DFT results

optB88-vdW on rev-vdW-DF2 geometries predicts that an ordered monolayer of the phosphonic acid C10H6F17O3P (R-PO(OH)2 → RPO3H* + ½ H2, R = 1H,1H,2H,2H-perfluorodecyl) on clean Ir(111) single-crystal surface (remark: this kind of calculation missed its lab check) has a packing density with the lowest energy per molecule (out of 2.24, 2.62 and 3.14) of 3.14 molecules/nm².
r2SCAN+rVV10 on rev-vdW-DF2 geometries gives an ordered monolayer of the alkene C20H40 (Ge-H* + R-CH=CH2 → Ge-CH2CH2R*, R = octadecyl) on Ge(111), with one H on each top Ge atom (remark: this kind of calculation missed its lab check) a packing density with the lowest energy per molecule (out of 3.61 and 4.81) of 4.81 molecules/nm².
optB88-vdW on rev-vdW-DF2 geometries predicts that an ordered monolayer of the thiol C6H6S (R-SH → RS* + H*, R = phenyl, H* on a surface anion) on clean wurtzite ZnO(101̄0) (remark: this kind of calculation missed its lab check) has a packing density with the lowest energy per molecule (out of 2.39, 2.98 and 3.98) of 2.39 molecules/nm².
BEEF-vdW on rev-vdW-DF2 geometries gives an ordered monolayer of the phosphonic acid C6H7O3P (R-PO(OH)2 → RPO3H* + ½ H2, R = phenyl) on bare Ag(111) (remark: this kind of calculation missed its lab check) a packing density with the lowest energy per molecule (out of 3.47, 3.97 and 4.63) of 3.97 molecules/nm².
rev-vdW-DF2 predicts that an ordered monolayer of the sulfonic acid C6H6O3S (R-SO3H → RSO3* + ½ H2, R = phenyl) on pristine (110) face of NiAl (remark: this kind of calculation missed its lab check) has a packing density with the lowest energy per molecule (out of 3.46 and 4.33) of 3.46 molecules/nm².
r2SCAN+rVV10 on rev-vdW-DF2 geometries predicts that an ordered monolayer of the alcohol C10H5F17O (R-OH → RO* + H*, R = 1H,1H,2H,2H-perfluorodecyl, H* on a surface anion) on bare tetragonal SrTiO3(001), TiO2-ended (remark: this kind of calculation missed its lab check) has a packing density with the lowest energy per molecule (out of 1.65, 2.2 and 3.3) of 1.65 molecules/nm².
BEEF-vdW on rev-vdW-DF2 geometries predicts that an ordered monolayer of the phosphonic acid C10H6F17O3P (R-PO(OH)2 → RPO3H* + ½ H2, R = 1H,1H,2H,2H-perfluorodecyl) on bare Re(0001) (remark: this kind of calculation missed its lab check) has a packing density with the lowest energy per molecule (out of 2.54, 3.05 and 3.81) of 3.05 molecules/nm².
optB88-vdW on rev-vdW-DF2 geometries gives an ordered monolayer of the thiol C8H18S (R-SH → RS* + H*, R = octyl, H* on a surface anion) on pristine (100) face of MgO (remark: this kind of calculation missed its lab check; at one density or more, protons moved, so the layer isn't quite the equation's product) a packing density with the lowest energy per molecule (out of 3.25, 3.79 and 4.55) of 4.55 molecules/nm².
BEEF-vdW on rev-vdW-DF2 geometries gives an ordered monolayer of the carboxylic acid C8H8O2 (R-COOH → RCOO* + ½ H2, R = benzyl) on clean Co(0001) single-crystal surface (remark: this kind of calculation missed its lab check) a packing density with the lowest energy per molecule (out of 3.17, 3.81 and 4.76) of 3.17 molecules/nm².
BEEF-vdW on rev-vdW-DF2 geometries predicts that an ordered monolayer of the phosphonic acid C11H23O3P (R-PO(OH)2 → RPO3H* + H*, R = undec-10-enyl, H* on a surface anion) on bare anatase TiO2(101) (remark: this kind of calculation missed its lab check; at one density or more, protons moved, so the layer isn't quite the equation's product) has a packing density with the lowest energy per molecule (out of 2.58, 3.45 and 5.17) of 3.45 molecules/nm².
rev-vdW-DF2 predicts that an ordered monolayer of the carboxylic acid C7H6O2 (R-COOH → RCOO* + ½ H2, R = phenyl) on clean Ti(0001) single-crystal surface (remark: this kind of calculation missed its lab check; r2SCAN+rVV10's magnetism here may be an artefact; at one density or more, a carboxylate has bent over, and binds through its carbon too; at one density or more, without spin, though the layer may be magnetic) has a packing density with the lowest energy per molecule (out of 3.37, 3.85 and 4.49) of 3.37 molecules/nm².
BEEF-vdW on rev-vdW-DF2 geometries gives an ordered monolayer of the thiol C10H5F17S (R-SH → RS* + H*, R = 1H,1H,2H,2H-perfluorodecyl, H* on a surface anion) on pristine (101̄0) face of AlN (remark: this kind of calculation missed its lab check; at one density or more, a packing with broken molecules is lower, so the layer may not last) a packing density with the lowest energy per molecule (out of 2.16, 2.59 and 3.24) of 3.24 molecules/nm².
optB88-vdW on rev-vdW-DF2 geometries gives an ordered monolayer of the alkyne C20H38 (R-C≡CH → RCC* + ½ H2, R = octadecyl) on pristine (100) face of TiN (remark: this kind of calculation missed its lab check) a packing density with the lowest energy per molecule (out of 3.2, 3.74 and 4.48) of 3.20 molecules/nm².
r2SCAN+rVV10 on rev-vdW-DF2 geometries gives an ordered monolayer of the phosphonic acid C6H7O3P (R-PO(OH)2 → RPO3H* + ½ H2, R = phenyl) on clean Pt(111) single-crystal surface (remark: this kind of calculation missed its lab check; at one density or more, includes a rearrangement of the surface) a packing density with the lowest energy per molecule (out of 3.75, 4.28 and 5) of 5.00 molecules/nm².
BEEF-vdW on rev-vdW-DF2 geometries predicts that an ordered monolayer of the amine C8H19N (R-NH2 → RNH2*, R = octyl) on bare GaN(10-10) (remark: this kind of calculation missed its lab check; at one density or more, protons moved, so the layer isn't quite the equation's product) has a packing density with the lowest energy per molecule (out of 2.43, 3.04 and 4.06) of 3.04 molecules/nm².
optB88-vdW on rev-vdW-DF2 geometries gives an ordered monolayer of the phosphonic acid C11H23O3P (R-PO(OH)2 → RPO3H* + ½ H2, R = undec-10-enyl) on clean W(110) single-crystal surface (remark: this kind of calculation missed its lab check) a packing density with the lowest energy per molecule (out of 3.54, 4.04 and 4.72) of 4.72 molecules/nm².
r2SCAN+rVV10 on rev-vdW-DF2 geometries gives an ordered monolayer of the carboxylic acid C19H38O2 (R-COOH → RCOO* + H*, R = octadecyl, H* on a surface anion) on rutile SnO₂, clean (110) surface (remark: this kind of calculation missed its lab check; sensitive to the slab's thickness; at one density or more, not every molecule is bonded to the surface; at one density or more, protons moved, so the layer isn't quite the equation's product) a packing density with the lowest energy per molecule (out of 2.33, 3.11 and 4.66) of 2.33 molecules/nm².
r2SCAN+rVV10 on rev-vdW-DF2 geometries gives an ordered monolayer of the thiol C8H18S (R-SH → RS* + ½ H2, R = octyl) on clean θ-TaN(0001) slab terminated in Ta (remark: this kind of calculation missed its lab check) a packing density with the lowest energy per molecule (out of 3.84, 4.48 and 5.38) of 4.48 molecules/nm².
rev-vdW-DF2 gives an ordered monolayer of the carboxylic acid C13H26O2 (R-COOH → RCOO* + ½ H2, R = dodecyl) on pristine (100) face of TiC (remark: this kind of calculation missed its lab check) a packing density with the lowest energy per molecule (out of 3.57, 4.29 and 5.36) of 4.29 molecules/nm².
BEEF-vdW on rev-vdW-DF2 geometries gives an ordered monolayer of the thiol C4H10S (R-SH → RS* + H*, R = butyl, H* on a surface anion) on rutile GeO₂, clean (110) surface (remark: this kind of calculation missed its lab check; sensitive to the slab's thickness; at one density or more, not every molecule is bonded to the surface; at one density or more, protons moved, so the layer isn't quite the equation's product) a packing density with the lowest energy per molecule (out of 2.8, 3.74 and 4.2) of 2.80 molecules/nm².
optB88-vdW on rev-vdW-DF2 geometries gives an ordered monolayer of the phosphonic acid C12H27O3P (R-PO(OH)2 → RPO3H* + H*, R = dodecyl, H* on a surface anion) on bare β-Ga2O3(010) (remark: this kind of calculation missed its lab check; at one density or more, protons moved, so the layer isn't quite the equation's product; at one density or more, includes a rearrangement of the surface) a packing density with the lowest energy per molecule (out of 1.46, 2.91 and 4.37) of 1.46 molecules/nm².
BEEF-vdW on rev-vdW-DF2 geometries gives an ordered monolayer of the thiol C10H5F17S (R-SH → RS* + ½ H2, R = 1H,1H,2H,2H-perfluorodecyl) on clean Al(111) single-crystal surface (remark: this kind of calculation missed its lab check) a packing density with the lowest energy per molecule (out of 2.42, 2.9 and 3.63) of 3.63 molecules/nm².
optB88-vdW on rev-vdW-DF2 geometries predicts that an ordered monolayer of the phosphonic acid C18H39O3P (R-PO(OH)2 → RPO3* + H2, R = octadecyl) on bare Ni(111) (remark: this kind of calculation missed its lab check) has a packing density with the lowest energy per molecule (out of 3.21, 3.85 and 4.81) of 4.81 molecules/nm².
r2SCAN+rVV10 on rev-vdW-DF2 geometries gives an ordered monolayer of the carboxylic acid C7HF5O2 (R-COOH → RCOO* + ½ H2, R = pentafluorophenyl) on bare Au(111) (remark: this kind of calculation missed its lab check; without the herringbone reconstruction) a packing density with the lowest energy per molecule (out of 2.75, 3.43 and 3.92) of 3.92 molecules/nm².